DFT results

We ran DFT-r2SCAN on Hf2NbCN2 [P-3m1] and found that its theoretical band gap is 0.0 eV.